DFT results

[HSE06] Cs2NiH6 (Fm-3m): calculated band gap = 4.5 eV
[r2SCAN] YNi4ZnSn2 (R-3m): field gradient Vzz (Y) = -1.76 ×10²¹ V/m², field gradient's asymmetry (Y) = 0.00, field gradient Vzz (Zn) = -0.71 ×10²¹ V/m², field gradient's asymmetry (Zn) = 0.00, quadrupole coupling size (Zn) = 2.10 MHz, highest NQR line (Zn) = 0.631 MHz
[r²SCAN+rVV10] ZnIn6Sb2 (P-62m): states at the Fermi level = 0.47 per eV per atom
[r2SCAN] La6CuIn2 (#189): plasma frequency = 1.85 eV, rms Fermi velocity = 2.19 ×10⁵ m/s, resistivity times mean free path = 36.5 ×10⁻¹⁶ Ω m², lowest plasma frequency = 1.28 eV, highest plasma frequency = 2.64 eV, resistivity times mean free path along best axis = 20.0 ×10⁻¹⁶ Ω m²
[r2SCAN] RbK2Al3F12 (#166): formation energy = -3.6 eV per atom
[r²SCAN+U+rVV10 shifted to the HSE06 gap] Li2MoCl6 (#148): refractive index at long wavelengths = 2.04, electronic permittivity = 4.16, refractive index at 589 nm = 2.08, birefringence at long wavelengths = 0.026, birefringence at 589 nm = 0.040, onset of direct absorption at 1 per μm = 1.57 eV
[r2SCAN] Zr10AuBi6 (#162): reflectance (450 nm) = 44 %, reflectance (550 nm) = 48 %, reflectance (633 nm) = 50 %, reflectance (650 nm) = 51 %
[r²SCAN+rVV10 shifted to the HSE06 gap] C23H22BrN3O3 (#1): refractive index at long wavelengths = 1.73, electronic permittivity = 3.00, refractive index at 589 nm = 1.77, birefringence at long wavelengths = 0.174, birefringence at 589 nm = 0.194, Abbe number = 30
[r2SCAN] Ta2MoSi6 (#21): resistivity times mean free path along worst axis = 40.3 ×10⁻¹⁶ Ω m²
[r2SCAN] La3CuAl3Sn2 (P-62m): states at the Fermi level = 0.45 per eV per atom
[r²SCAN+rVV10] Ho2GeI2 (#166): volume = 32 Å³ per atom
[r2SCAN] NbVAu (Fmm2): states at Fermi level with spin-orbit coupling = 0.64 per eV per atom
[HSE06] RbAg2PSe4 (#23): calculated band gap = 1.3 eV
[r2SCAN] PdIr2F9 (#150): states at the Fermi level per eV per atom of its element (Pd 4d) = 0.24, states at the Fermi level per eV per atom of its element (Ir 5d) = 1.44, states at the Fermi level per eV per atom of its element (F 2p) = 0.13
[r²SCAN+rVV10] C10H12N2O5 (#4): nearest neighbours (H–O) = 0.98 Å, nearest neighbours (C–H) = 1.08 Å, nearest neighbours (C–O) = 1.24 Å, nearest neighbours (C–N) = 1.29 Å
[r2SCAN] Sc2MgPd5 (#55): reflectance (450 nm) = 57 %, reflectance (550 nm) = 59 %, reflectance (633 nm) = 57 %, reflectance (650 nm) = 57 %